Calculated properties

crystal & space group & theory & result \\
\hline
AgSb₂TeSe₃ & R3̄m, rhombohedral & r²SCAN+rVV10 & principal component of the electric field gradient at the silver site 6.50 ×10²¹ V/m²; EFG asymmetry parameter η at the Ag site 0.00; principal component of the electric field gradient at the tellurium site 10.3 ×10²¹ V/m²; EFG asymmetry parameter η at the Te site 0.00; principal component of the electric field gradient at the selenium site 4.42 ×10²¹ V/m²; EFG asymmetry parameter η at the Se site 0.48 \\
Sc₂FePd & P4/mmm, tetragonal & DFT (r2SCAN) & principal component of the electric field gradient at the palladium site -5.33 ×10²¹ V/m²; EFG asymmetry parameter η at the Pd site 0.00; Pd quadrupolar coupling constant CQ (absolute value) 85.0 MHz; highest ν_NQR(Pd) 25.5 MHz \\
YOCl & R3̄m, rhombohedral & r²SCAN+rVV10 & principal component of the electric field gradient at the yttrium site 1.74 ×10²¹ V/m²; EFG asymmetry parameter η at the Y site 0.00; principal component of the electric field gradient at the oxygen site -1.51 ×10²¹ V/m²; EFG asymmetry parameter η at the O site 0.00; O quadrupolar coupling constant CQ (absolute value) 0.937 MHz; highest ν_NQR(O) 0.281 MHz \\
Cs4CaF5 & I4/m & DFT (r2SCAN) & principal component of the electric field gradient at the cesium site -6.05 ×10²¹ V/m²; EFG asymmetry parameter η at the Cs site 0.44; Cs quadrupolar coupling constant CQ (absolute value) 0.501 MHz; highest ν_NQR(Cs) 0.105 MHz; principal component of the electric field gradient at the calcium site 0.38 ×10²¹ V/m²; EFG asymmetry parameter η at the Ca site 0.00 \\